Calculated properties

* amorphous SiO2 with a surface OH concentration of 4.1 × 10¹⁴ cm⁻², etch step (*O)3SiF + CH3F(g) → (*O)2SiF2 + *OCH3 (CH3F breaking the Si-O back bond), at the Si atom initially bonded to one F (1.58 Å) and three O (1.60, 1.61, 1.63 Å), 1.63 Å bond cleaved, 1.45 nm² surface cell: r2SCAN+rVV10 (remark: one patch of a glass that a learned potential made; one site of one small amorphous model; the reference surface relaxed to a lower form; the surface is metastable, as it has a lower form) Si-F distance at the transition state (a bond that the reaction forms) 1.77 Å, O-C distance at the transition state (a bond that the reaction forms) 2.22 Å, fluorine–carbon separation in the transition state for the bond that breaks 2.09 angstrom, silicon–oxygen separation in the transition state for the bond that breaks 1.72 angstrom, lower bound on the magnitude of the TS imaginary frequency 474 cm⁻¹
* Si(111) with a single hydrogen atom chemisorbed on each first-layer silicon atom, etch step (*Si)SiHCl2 + HF(g) + H2O(g) → *SiH + H2O(g) + SiHCl2F(g) (HF breaking the last Si-Si back bond, with H2O as the proton's relay), A_cell = 1.15 nm²: r2SCAN+rVV10 Si-F distance at the transition state (a bond that the reaction forms) 1.70 Å, O-H distance at the transition state (a bond that the reaction forms) 0.99 Å, Si-H distance at the transition state (a bond that the reaction forms) 1.95 Å, fluorine–hydrogen separation in the transition state for the bond that breaks 1.88 angstrom, oxygen–hydrogen separation in the transition state for the bond that breaks 1.19 angstrom, TS bond distance of the Si–Si bond cleaved in the reaction 2.65 angstrom
* Si0.5Ge0.5(100), with OH on each dimer's Si and H on its Ge, on alternate sides of the row, etch step (*Ge)2(*GeH)Si(OH) + HF(g) → (*Ge)2(*GeH)SiF + H2O(g) (HF replacing OH), at the Si that starts bonded to O at 1.66, Ge at 2.39, Ge at 2.39 and Ge at 2.46 Å, whose 1.66 Å bond breaks, 1.22 nm² cell: r2SCAN+rVV10 (remark: one random arrangement of the alloy) Si-F distance at the transition state (a bond that the reaction forms) 2.09 Å, O-H distance at the transition state (a bond that the reaction forms) 1.05 Å, fluorine–hydrogen separation in the transition state for the bond that breaks 1.38 angstrom, silicon–oxygen separation in the transition state for the bond that breaks 1.86 angstrom, lower bound on the magnitude of the TS imaginary frequency 379 cm⁻¹